| compound | symmetry | case | theory | remark | formation energy per atom [eV per atom] |
|---|---|---|---|---|---|
| LaRu2GeN | Cmcm | - | HSE06 hybrid DFT | doubtful: it includes the strain energy of another functional's geometry | -0.70 |
| LaNb2O6 | C2/m | - | TM | doubtful: it includes the strain energy of another functional's geometry | -2.97 |
| Ti3Nb3Pt2 | R32 | - | vdW-DF-C09 | doubtful: it includes the strain energy of another functional's geometry | -0.59 |
| InGa7 | I4/mmm | - | GGA-PBEsol | - | 0.04 |
| Ti3CuGa3 | C2/m | - | MS1 | doubtful: it includes the strain energy of another functional's geometry | -0.43 |
| MnGe4Se5 | I4 | - | GGA-PBEsol | - | -0.24 |
| CaMgAgAu4 | I-4m2 | - | PET-OMAD-S (machine-learned potential) | - | -0.50 |
| IrNi5 | Amm2 | - | optB88-vdW | doubtful: it includes the strain energy of another functional's geometry | 0.05 |
| Cd2Zn4S2Te3Se | Cm | - | PET-MAD-S 1.6 (machine-learned potential) | - | -0.72 |
| RuNi2Cu2 | R-3m | - | r2SCAN meta-GGA | doubtful: it includes the strain energy of another functional's geometry | 0.11 |
| Zr3Pd2NiAl3 | P-62m | - | TPSS | doubtful: it includes the strain energy of another functional's geometry | -0.71 |
| CdHg2S3 | Imm2 | - | WC | doubtful: it includes the strain energy of another functional's geometry | -0.36 |
| Ag3VTe4 | P-43m | - | r2SCAN+SOC | - | -0.20 |
| HfZrRe4 | P63mc | - | vdW-DF-C09 | doubtful: it includes the strain energy of another functional's geometry | -0.35 |
| YSc4 | I4/m | - | TM | doubtful: it includes the strain energy of another functional's geometry | 0.07 |
| Ta2Cr2O11 | R-3m | two-dimensional structure, 1 layer | rVV10 | - | -2.36 |